Simulation summary

Task: estimate the r²SCAN+rVV10 result for Pa-3 RuSe2(100) deposited on Fdd2 Sr3P4(100).
Answer: ideal work of separation 0.62 J/m² and interfacial dipole shift 1.01 eV